Calculated properties

Formula, Symmetry, System, expt., Functional, Calculated band gap [eV]
HgTe, P3221, -3.6% uniaxial strain along [0001], unstrained HgTe (F-43m): band gap = 0.0 eV (300 K), LAK, 1.42
tetragonal Ag1 Pd1 Ti8 Zn2, I4/mmm, -0.5% [001] uniaxial strain, -, HISS, 0.00
tetragonal Al1 Ga1 Mg6, P4/mmm, -, -, HSEsol, 0.00
hexagonal Hf3 In3 Ir1 Pd1, P-6, +2% (11-20) biaxial strain, -, PBEsol, 0.00
HfSn2, Cmcm, +1.5% shear strain between [001] and [010], -, PBEsol, 0.00
rhombohedral C2 N2 Ta1 Ti3, R-3m, +0.75% (10-10) biaxial strain, -, SG4, 0.00
monoclinic F4 H1 Tl5, C2/m, constrained to the Cs5HF4 lattice, -, PBEsol, 1.70
monoclinic Cu6 Mn1 Rh2, C2/m, -, -, HSE06, 0.00
rhombohedral Cd5 Hg2 Te7, R3m, "(0001) biaxial strain, ε∥ = +3%, ε⊥ = 0", -, HLE16, 0.56
rhombohedral Cu3 S3 Ta1 Te1, R3m, -, -, B3LYP, 2.92
hexagonal Cu3 Pd5, P6_3/mcm, -, -, LDA, 0.00
rhombohedral Bi1 O2 Sc1, R-3m, constrained to the LuBiO2 lattice, -, HSE06, 0.00
tetragonal Al5 Mn4 Ni1, P4/mmm, -1% (100) biaxial strain, -, r2SCAN, 0.00
rhombohedral C5 Ge4 W1, R3m, -, -, PBEsol, 0.00
hexagonal titanium monosulfide, P-6m2, +1.6% (11-20) biaxial strain, -, r2SCAN, 0.00
C12H8N2Te4, P-1, "+2% biaxial strain in the (001) plane, other dimensions held", -, rVV10, 0.00
rock-salt rubidium fluoride, -, -, band gap = 10.4 eV, GW (G0W0 from PBE), 9.08
Pt3S5Se, R3, -, -, HSE06, 1.05
tetragonal Ca1 Cu2 Ge1 Te4, I-42m, -, -, WC, 0.58
monoclinic Al4 C4 Fe1 Mn1 Mo6, Cm, +1.6% [010] uniaxial strain, -, HSE06, 0.00
Ni2SiO4, Fd-3m, at 20 GPa, -, PBEsol, 0.76
Mn5B6, Cmmm, spins ferromagnetic, -, r2SCAN, 0.00
monoclinic calcium orthovanadate, C2/m, -2.25% [010] uniaxial strain, "unstrained Ca3V2O8 (R3c): optical gap = 3.5 eV (fundamental absorption boundary, optical absorption)", HSE06, 5.02
rhombohedral Al2 As1 Ga3 P4, R3m, constrained to the Ga3Al2P4Sb lattice, -, optPBE-vdW, 0.89
orthorhombic Al3 Ga3 Ir2 Rh4, Pmmm, +1.6% [100] uniaxial strain, -, r2SCAN, 0.00
ScCo2Sn, P4/mmm, P4/mmm order with 67% unlike pairs, -, HSE06, 0.00
Ta2W3Ru4, P-3m1, -, -, LDA (VWN), 0.00
Sb2STe2, P2/m, +2% uniaxial strain along [010], -, HSE06+D3, 0.40
alpha-tetrathiafulvalene (C6H4S4), -, +0.5% (001) biaxial strain, -, r2SCANh, 2.11
tetragonal Cd2 Mg1 Pd5, I4/mmm, -, -, HSE06, 0.00
Bi2Sn3As6, R3m, -, -, HSE06, 0.00
orthorhombic Ba1 O6 Ru2 Sr1, Imm2, -0.75% [001] uniaxial strain, -, HSE06, 0.00